Computed values

Compound & Symmetry & Case & Method & Result \\
\hline
La$_{3}$Sb$_{5}$O$_{12}$ & I$\bar{4}$3m, #217 & temperature: 300, grain: 20 & Boltzmann equation in r2SCAN & average lattice thermal conductivity at 300 K from the Boltzmann transport equation with r2SCAN 1.69 W/(m K); lattice thermal conductivity along the least conductive direction at 300 K (BTE, r2SCAN) 1.69 W/(m K); max/min LTC anisotropy at 300 K (DFT-r2SCAN + BTE) 1.00; average phonon linewidth-to-frequency ratio at 300 K from the Boltzmann transport equation with r2SCAN 5.09 %; wave-like tunneling fraction of the lattice thermal conductivity at 300 K from the Boltzmann transport equation with r2SCAN 29.57 %; r²SCAN κ$_{l}$,avg at T = 300 K and grain size d = 20 nm 0.892 W/(m K) \\
K$_{2}$BaCdP$_{2}$ & Pmc2$_{1}$, #26 & - & r2SCAN & K$_{0}$ 31 GPa \\
Y2Re3Ru & P63/mmc & - & linear response in PBEsol & λ$_{e}$-ph 0.88 \\
Ra$_{2}$Sc$_{2}$O$_{5}$ & Pbam, #55 & - & r2SCAN & volume per atom 16.4 Å³ per atom \\
gamma-Mg$_{2}$GeO$_{4}$ & - & temperature: 300, grain: 50, mass of: Ge, mass: 28.1 & Boltzmann equation in r2SCAN, with Ge's mass set to 28.1 & share of κ$_{lat}$ due to interband phonon tunnelling at 300 K (r2SCAN, Boltzmann equation, mass substitution on one element) 2.24 %; four-phonon scattering fraction for heat-carrying modes at 300 K from the Boltzmann transport equation with r2SCAN and an altered atomic mass for one element 3.6 %; mean free path above which phonons carry half of the heat at 300 K (Boltzmann transport equation, r²SCAN, altered mass for one element) 77.1 nm; lattice thermal conductivity along the a axis at 300 K from the Boltzmann transport equation in r2SCAN with the atomic mass of one element changed 42.45 W/(m K); κ$_{L}$ along b at 300 K (r2SCAN, phonon BTE, modified mass for one element) 42.45 W/(m K); phonon thermal conductivity in the c direction at 300 K from the BTE with r2SCAN force constants and one element assigned a different mass 42.45 W/(m K) \\
Zr$_{5}$MnSb$_{2}$ & I4/mcm, #140 & - & r2SCAN & ρ 7.27 g/cm³; energy relative to competing phases 4 meV per atom; cohesive energy E$_{c}$ 5.19 eV atom⁻¹; electronic DOS g(E$_{F}$) 0.62 per eV per atom \\
LuNi$_{2}$O$_{4}$ & Fd$\bar{3}$m, #227 & - & Meep, on r2SCAN & wire-grid polarizer extinction ratio at 248 nm 18.3 dB; optical transmission through the wire-grid polarizer (WGP) at 248 nm 55 % \\
Cd$_{2}$ZnSe$_{3}$ & Cc, #9 & - & r2SCAN+rVV10 & volume per atom 26.2 Å³ per atom \\